Calculated properties

AgAl3Cu4 (Pmma) by BEEF-vdW → N(E) within ~0.4 eV of EF 0.237 states/eV per atom
Mo5Ti3 (Im-3m) by r²SCAN → volume per atom 15.6 Å³/atom
C3Cu2K2Si (I4mm) by r²SCAN → computed band gap Eg 1.04 eV
Al3Ge2La3Rh (P-62m), (10-10) face, 18.7 Å thick film by mBEEF → N(E) within ~0.2 eV of EF 0.435 states/eV per atom
NaBe4As3 (R-3m), neutral As vacancy (4-fold site), 32-atom cell by B1WC (remark: doubtful) → net spin magnetic moment per cell 0.500 Bohr magnetons, largest local magnetic moment (spin contribution) 0.064 Bohr magnetons
AgHg2InS4 (Cm), (010) face, 6.2 Å thick film by LDA → ionization potential 5.58 eV
AlIr2Zn (P4/mmm) by r2SCAN+SOC → computed band gap Eg 0.00 eV
In5Sr (P6/mmm), (10-10) face, 9.0 Å thick film by r2SCAN+rVV10 → surface energy σ 0.73 J/m2
ZrSiO4 (I41/amd), Se substituting for O, 1 in 32 by MS0 (remark: doubtful: it includes the strain energy of another functional's geometry) → substitution energy 7.03 eV
Al4Mn8Ta3Ti (Pm-3m) by PBEsol+DMFT → long-time d-shell moment in the paramagnet (maximum over sites) 1.007 Bohr magnetons, largest instantaneous d-shell moment m_inst 2.136 Bohr magnetons, quasiparticle mass renormalization 2.153
Ti3NbN4 (Pm-3m), Zr substituting for Ti, 1 in 12 by r²SCAN → substitution energy 0.28 eV
Ba2SiS4 (P21/m), Ga substituting for Si, 1 in 4 by r2SCAN+D4 (remark: doubtful) → net spin magnetic moment per cell 1 Bohr magnetons
β-KP2SbSe6, neutral vacant P site (Va_P) (site 2 of 2), simulation box of 40 atoms by GGA-PBEsol → computed highest occupied to lowest unoccupied eigenvalue gap 0.329 eV
LaNiO6I (P312), (11-20) surface, 10.4 Å film by HSE → net spin moment 0.11 Bohr magnetons per atom
In2GaAlTe4 (I-42m), (100) surface, 8.3 Å film by HISS → computed band gap Eg 0.91 eV
F6Li2Te (P-31m), (10-11) face, 9.6 Å thick film by GGA-PBEsol → surface energy σ 0.28 J/m2
SrZn2Al5 (Immm) by vdW-DF3-opt2 → N(E) within ~0.2 eV of EF 0.266 states/eV per atom
Al2O7Si2 (P2_1/c), neutral vacant O site (Va_O) (site 3 of 4), 44-atom supercell, referenced to the pure elements by GGA-PBEsol → E_form 5.21 eV
indium(III) telluride (In2Te3) (Cm) by HSE → computed largest eigenvalue gap in the neighborhood of the Fermi level 0.903 eV, computed highest occupied to lowest unoccupied eigenvalue gap 0.903 eV [experimental value: In2Te3 (F-43m): band gap 1.2 eV]
MgLa3O (Pm-3m), neutral Mg vacancy, 40-atom cell by TASK → N(E) within ~0.4 eV of EF 0.785 states/eV per atom
Mg4Pt2PdAg (R-3m) by EAM (force field) → elastic stiffness coefficient c11 190.9 GPa, elastic stiffness coefficient c12 87.91 GPa, elastic stiffness coefficient c13 59.13 GPa, elastic stiffness coefficient c33 214.6 GPa, elastic stiffness coefficient c44 24.19 GPa
LiScI4 (C2/m), sheet, 2 layers by sX-LDA → computed band gap Eg 2.34 eV
scandium aluminate perovskite by RS-DDH → computed largest eigenvalue gap in the neighborhood of the Fermi level 7.329 eV, computed highest occupied to lowest unoccupied eigenvalue gap 7.329 eV
CoMnO4 (C2/m) by HISS (remark: doubtful: the k-points may have missed a band edge, or a crossing of bands) → computed band gap Eg 3.17 eV